First-principles data

At the PBEsol ΔSCF on r2SCAN+rVV10 geometries level, a C atom (bonded to O and 2 C; one of 2 alike) of intact adsorbed acetylacetone (enol) on amorphous HfO2 with 6.7 F per nm² (coverage 0.84 per nm²) (remark: its lab check passed, but had no case like this; one small patch, and a learned potential made the glass; the surface is metastable, as it has a lower form; less sure, as electrons probably drifted into a level that the hole pulls down) shows a C 1s core-level binding energy (CLBE, from the surface's pre-adsorption vacuum level, aligned to one measured peak) of 293.47 eV.
According to HSE06 ΔSCF on r2SCAN+rVV10 geometries, a C atom (in a molecule with no bond to the surface; bonded to 2 C and 2 Co) of intact adsorbed dicobalt hexacarbonyl tert-butylacetylene on low-cristobalite SiO2 (101) facet terminated by single silanols at 4.9/nm² (adsorbed at a surface density of 0.61 × 10¹⁴ per cm²) (remark: its lab check passed, but had no case like this) has a C 1s core-level binding energy (CLBE, from the surface's pre-adsorption vacuum level, aligned to one measured peak) of 289.91 eV.